DFT results

## RuCl₄(ads) → RuCl₃(ads) + Cl(ads) on Ru(0001) at a CO precoverage of 7.9 nm⁻², slab area 1.02 × 10⁻¹⁴ cm² per cell
harmonic transition-state theory on optB88-vdW//rev-vdW-DF2 results
remark: the same calculation in rev-vdW-DF2 missed its lab check on clean surfaces' barriers; may be too fast, as any rise to the separated fragments isn't counted
lg(k_fwd/s⁻¹) at 200 °C: 10.4
lg(k_fwd/s⁻¹) at 300 °C: 10.9
lg(k_fwd/s⁻¹) at 400 °C: 11.2
common logarithm of the reaction probability per surface collision from the gas phase at 300 °C, layer blocking not included: 0.0